{"compound": "LaYAl2O6", "space_group": "R32", "system": "neutral antisite Al on the La sublattice, 40-atom cell", "method": "GGA-PBEsol", "average outward breathing displacement of the defect's nearest neighbours [Å]": -0.487, "max. displacement of host atoms [Å]": 0.487}
{"compound": "CoPtNi", "space_group": "P3m1", "system": "neutral Co-on-Pt antisite, 27-atom cell", "method": "GGA-PBEsol", "average outward breathing displacement of the defect's nearest neighbours [Å]": -0.038, "max. displacement of host atoms [Å]": 0.053}
{"compound": "cuprite cuprous oxide", "system": "neutral O vacancy defect, 24-atom cell", "method": "GGA-PBE", "average outward breathing displacement of the defect's nearest neighbours [Å]": -0.327, "max. displacement of host atoms [Å]": 0.327}
{"compound": "LiGaSe2", "space_group": "R3m", "system": "neutral Li vacancy, 28-atom cell", "method": "GGA-PBE", "average outward breathing displacement of the defect's nearest neighbours [Å]": -0.208, "max. displacement of host atoms [Å]": 0.283}
{"compound": "TiRu2IrO8", "space_group": "Cmm2", "system": "neutral Ru vacancy (site 1 of 2), 24-atom cell", "method": "DFT-LDA", "average outward breathing displacement of the defect's nearest neighbours [Å]": 0.138, "max. displacement of host atoms [Å]": 0.201}
{"compound": "Ir7Pt", "space_group": "Cmmm", "system": "neutral Pt vacancy defect, 32-atom cell", "method": "r²SCAN", "average outward breathing displacement of the defect's nearest neighbours [Å]": -0.054, "max. displacement of host atoms [Å]": 0.072}
{"compound": "W4Ge3Si5", "space_group": "Amm2", "system": "neutral W vacancy defect (next to 1 Ge and 9 Si), 24-atom cell", "method": "r²SCAN", "average outward breathing displacement of the defect's nearest neighbours [Å]": -0.037, "max. displacement of host atoms [Å]": 0.058}
{"compound": "Ga4Te3Se", "space_group": "P3m1", "system": "neutral antisite Te on the Se sublattice, 32-atom cell", "method": "r²SCAN+D3(BJ)", "average outward breathing displacement of the defect's nearest neighbours [Å]": 0.080, "max. displacement of host atoms [Å]": 0.080}